{"compound": "α-Al₂O₃", "space_group": "No. 167", "system": "H–O defect pair (Hᵢ–Oᵢ), charge 0, spin 1/2, about C1 symmetry, nucleus: H with 1 O at 1.00 Å, part of the defect, 2.29 Å from the atom with the most spin", "method": "r2SCAN on HSE06 geometries", "remark": "this charge is never the stable one", "A_iso(¹H) [MHz]": -21.2, "¹H anisotropic hyperfine constant b (A∥ = a + 2b) [MHz]": 18.7, "net unpaired spin inside the atomic Voronoi polyhedron [electrons]": 0.011}
{"compound": "O vacancy near the interface of a-HfO₂ on ML WSe₂", "system": "2.0 Å into the amorphous HfO2 from interface 1, total charge 0, reaction: the O vacancy + H2 → 2 H on its cations", "method": "HISS", "remark": "one path at one site in one model; the H2 is bound to the site; a doubtful saddle; no saddle lies above both ends; not checked against measurements", "apparent activation energy relative to the separated neutral site and gas-phase H₂ [eV]": 0.07}
{"compound": "magnesium–gold neutral-atom pair in isolation", "system": "ΔE = E_pair − ΣE_atom, lowest electronic state identified", "method": "scalar-relativistic Hartree-Fock", "remark": "not checked against measurements", "E_int at R = 0.25 Å [eV]": 8968.7, "E_int at R = 0.3 Å [eV]": 5745.0, "E_int at R = 0.35 Å [eV]": 3870.8, "E_int at R = 0.4 Å [eV]": 2708.8, "E_int at R = 0.45 Å [eV]": 1938.5, "E_int at R = 0.5 Å [eV]": 1409.0}
{"compound": "Ruddlesden-Popper Sr3Ti2O7 with 1 La for Sr and 1 Al for Ti in 2 formula units", "system": "lowest arrangement found, stress-free, space group Pm, the ideal Ruddlesden-Popper cell's axes a ≤ b", "method": "LDA", "remark": "the same calculation in r2SCAN+rVV10 missed its lab check; functionals disagree on whether it's polar; its symmetry isn't settled", "frequency of the soft mode polarized along a [cm^-1]": 16, "b-axis soft-mode frequency [cm^-1]": 16, "wavenumber of the soft transverse optical phonon polarised along c [cm^-1]": 209, "soft-mode dielectric strength normalised to the sum over all polar phonons (E ∥ a)": 0.48, "soft-mode fraction of the ionic dielectric constant along b": 0.48, "soft-mode dielectric strength normalised to the sum over all polar phonons (E ∥ c)": 0.14}
{"compound": "amorphous oxide with a metal composition of In:Ga:Zn = 1:2:1", "system": "Ga atom (neighbours O at 1.79, 1.81 and 1.86 Å; nearest metal Ga at 2.78 Å; 1.91 Å from the defect) at an O vacancy (charge +1; the missing O was bonded to 2 Ga and 1 Zn; nearest metals Ga at 1.9 Å, Zn at 1.9 Å, Ga at 1.9 Å, Ga at 3.1 Å and Ga at 3.3 Å)", "method": "r²SCAN", "remark": "a learned potential made the glass; the structure isn't a minimum in HSE06; this form is never the stable one in HSE06", "integrated s spin density within the atom's PAW sphere [electrons]": 0.027, "α minus β p-electron population in the atom's PAW sphere [electrons]": 0.047, "net spin of d character in the atom's projector augmented-wave sphere [electrons]": 0.008}
{"compound": "amorphous Ga-Zn oxide (Ga:Zn = 1:5)", "system": "Zn atom (bonded to 4 O at 1.91 to 2.07 Å), defect-free, quenched sample 2", "method": "LAK on r2SCAN geometries", "remark": "such values missed their lab check; a learned potential made the glass", "⁶⁷Zn quadrupolar coupling constant C_Q [MHz]": -21.5}
{"compound": "Ru(0001), with a full layer of H in fcc hollows", "system": "C atom (in CH4, which has no bond to the surface; bonded to 4 H) of reacted AlMe2(OiPr) (split into C4H10AlO (on Ru) and CH4 (with H from the slab, with no bond to the surface)), coverage 0.99 per nm²", "method": "RPBE ΔSCF on r2SCAN+rVV10 geometries", "remark": "its lab check passed, but had no case like this; other products may be lower; the hole is probably overscreened in this small cell", "BE(C 1s) relative to the Fermi edge with single-line experimental calibration [eV]": 284.66}
{"compound": "MoF(OH)(H₂O)₄⁺ (aq)", "system": "octahedral, spin multiplicity 4", "method": "ωB97M-V/SMD//B3LYP-D4 with no outer waters", "IAO charge on Mo [e]": 1.51, "intrinsic atomic orbital (IAO) partial charge of the F ligand [e]": -0.67, "average intrinsic atomic orbital (IAO) charge per coordinated water molecule [e]": 0.18, "sum of IAO atomic charges over the OH ligand [e]": -0.57, "net atomic charge of the most positive H from IAO population analysis [e]": 0.444, "Nα − Nβ on Mo": 2.80}